## rhombohedral GaScY2N4 (R-3m, no. 166)
WC results
conduction-band effective mass: 0.32 m_e

## rhombohedral SnSi6C7 (R3m, no. 160)
GFN1-xTB (tight binding) results
conduction-band effective mass: 0.74 m_e

## orthorhombic SnSi2O6 (C222, no. 21), at a pressure of 4 GPa
PW91 results
conduction-band effective mass: 0.64 m_e

## cubic Cu2O (Pn-3m, no. 224)
r2SCAN results
conduction-band effective mass: 0.92 m_e
measured: electron mass 1 m_e

## ScNbO4 (P-4m2), on the lattice of YNbO4
PBE results
remark: doubtful
conduction-band effective mass: 0.64 m_e

## Ba2TiSnO6 (Fm-3m)
PBE results
conduction-band effective mass: 0.47 m_e

## trigonal MoWS2Se2 (P3m1, no. 156), +2% strain applied along the [11-20] axis
GFN1-xTB (tight binding) results
conduction-band effective mass: 0.93 m_e

## ScGa2BP4 (Pm)
PBE results
remark: doubtful
conduction-band effective mass: 0.48 m_e

## monoclinic AlIn3P2As2 (Cm, no. 8), (001) in-plane biaxial strain of -2%
PBEsol results
conduction-band effective mass: 0.06 m_e

## cubic Zr2CaBaO6 (Fm-3m, no. 225)
PBEsol results
conduction-band effective mass: 0.49 m_e

## In3Al2P5 (I-4m2), -1% biaxial strain in the (001) plane
PBEsol results
conduction-band effective mass: 0.16 m_e

## trigonal Al2InP3 (P3m1, no. 156), (0001) in-plane biaxial strain of -1.2%
PBEsol results
conduction-band effective mass: 0.34 m_e

## cubic ZrBaO3, at the lattice parameters of SrZrO3
TASK results
conduction-band effective mass: 0.50 m_e

## rhombohedral Zn2STe (R3m, no. 160)
PBE results
conduction-band effective mass: 0.12 m_e

## Al3As2Sb (Cm)
r2SCAN results
conduction-band effective mass: 0.32 m_e

## cubic ZnMg3O4 (Pm-3m, no. 221)
PBEsol results
conduction-band effective mass: 0.28 m_e

## rhombohedral In6GaP7 (R3m, no. 160), (0001) in-plane biaxial strain of -2.4%, no out-of-plane cell relaxation
r2SCAN results
conduction-band effective mass: 0.13 m_e

## Sb2Se3, free-standing 2D crystal
PBEsol results
conduction-band effective mass: 0.12 m_e

## YNbO4 (P-4m2), at 12 GPa
PBEsol results
remark: doubtful
conduction-band effective mass: 0.58 m_e

## trigonal Sn2Zr2S7Se (P3m1, no. 156)
PBE+D3(BJ) results
conduction-band effective mass: 0.62 m_e

## sinoite (Si2N2O), (001) in-plane biaxial strain of -0.5%
PBE+D3(BJ) results
conduction-band effective mass: 0.46 m_e

## InS, sheet, -0.75% uniaxial strain in its plane, at right angles to a shortest lattice vector
PBE results
conduction-band effective mass: 0.25 m_e

## Mo2Se3Te (Imm2), +3% biaxial strain in the (010) plane, other dimensions held
r²SCAN+D3(BJ) results
conduction-band effective mass: 0.62 m_e

## trigonal GaInCu2O4 (P-3m1, no. 164)
PBE results
conduction-band effective mass: 0.44 m_e